silver mercury tin selenide (Ag2HgSnSe4) (space group I-4, #82) was studied in r²SCAN+rVV10, where its ρ equals 6.37 g/cm^3, its energy above the convex hull of competing phases equals 11 meV atom⁻¹ and its E_coh per atom equals 2.94 eV per atom. Measurements on Ag2HgSnSe4 (orthorhombic, Pmn21) find a density of 6.523 g/cm³ (calculated from X-ray data).

intermetallic HfBeBi (space group Cmcm, #63) was studied in r²SCAN+rVV10, where its ρ equals 10.56 g/cm^3, its energy above the convex hull of competing phases equals -28 meV atom⁻¹, its E_coh per atom equals 4.66 eV per atom and its density of states at the Fermi energy equals 0.32 per eV per atom.

Within r²SCAN+rVV10, Hg2TeS (space group P3m1, #156) is found to have a ρ of 7.74 g/cm^3, an energy above the convex hull of competing phases of 70 meV atom⁻¹, an E_coh per atom of 1.90 eV per atom and a density of states at the Fermi energy of 0.05 per eV per atom.

RbTiNbO5 (space group Pnma) was studied in r2SCAN meta-GGA, where its ρ equals 4.35 g/cm^3, its energy above the convex hull of competing phases equals -18 meV atom⁻¹ and its E_coh per atom equals 6.24 eV per atom.

Sn2Zn2SbAs3 (space group C2, #5) was studied in r²SCAN+rVV10, where its ρ equals 5.61 g/cm^3, its energy above the convex hull of competing phases equals 14 meV atom⁻¹ and its E_coh per atom equals 2.96 eV per atom.

SrPt3Cu2 (space group P6/mmm) was studied in DFT (PBEsol), where its ρ equals 12.97 g/cm^3 and its density of states at the Fermi energy equals 0.55 per eV per atom.

Within r²SCAN+rVV10, chalcopyrite BeGeAs2 is found to have a ρ of 4.90 g/cm^3, an energy above the convex hull of competing phases of -66 meV atom⁻¹ and an E_coh per atom of 3.76 eV per atom.

La2Be2O5 (space group C2/c) was studied in DFT (PBEsol), where its ρ equals 6.18 g/cm^3 and its energy above the convex hull of competing phases equals 11 meV atom⁻¹. When it is measured, the density is 6.061 g/cm³ (monoclinic, single crystal).

Within r2SCAN meta-GGA, zirconium ruthenium antimonide (Zr6RuSb2) (space group P-62m, #189) is found to have a ρ of 7.56 g/cm^3, an energy above the convex hull of competing phases of 7 meV atom⁻¹, an E_coh per atom of 5.72 eV per atom and a density of states at the Fermi energy of 0.96 per eV per atom.

intermetallic Y3Au2 (space group P4/mbm, #127) was studied in r2SCAN meta-GGA, where its ρ equals 8.68 g/cm^3 and its E_coh per atom equals 4.60 eV per atom.

Within r2SCAN meta-GGA, Ni4SiP (space group Pnma) is found to have a ρ of 7.40 g/cm^3, an energy above the convex hull of competing phases of 23 meV atom⁻¹, an E_coh per atom of 4.95 eV per atom and a density of states at the Fermi energy of 0.35 per eV per atom.

neodymium rhodium antimonide (Nd3Rh7Sb4) (space group C2/m, #12) was studied in r2SCAN meta-GGA, where its ρ equals 9.85 g/cm^3, its energy above the convex hull of competing phases equals 8 meV atom⁻¹ and its density of states at the Fermi energy equals 0.66 per eV per atom.

Within PBE0, zinc palladium hafnium fluoride (Zn7PdHf8F48) (space group R-3, #148) is found to have a ρ of 4.62 g/cm^3 and an energy above the convex hull of competing phases of 2 meV atom⁻¹.

Within r2SCAN meta-GGA, copper zinc silicide (Cu6Zn3Si) (space group P21/m, #11) is found to have a ρ of 8.25 g/cm^3, an energy above the convex hull of competing phases of 49 meV atom⁻¹, an E_coh per atom of 3.30 eV per atom and a density of states at the Fermi energy of 0.26 per eV per atom.

Within r²SCAN+rVV10, cadmium tetraphosphide (space group P21/c, #14) is found to have a ρ of 3.85 g/cm^3, an energy above the convex hull of competing phases of -30 meV atom⁻¹ and an E_coh per atom of 3.25 eV per atom. Measurements on it find a density of 3.9 g/cm³ (monoclinic).

Within r2SCAN meta-GGA, BaCoO3 (space group C2/m) is found to have a ρ of 6.43 g/cm^3, an energy above the convex hull of competing phases of 57 meV atom⁻¹ and an E_coh per atom of 5.05 eV per atom. When BaCoO3 (BaNiO3 type, P63/mmc) is measured, the density is 6.1 g/cm³.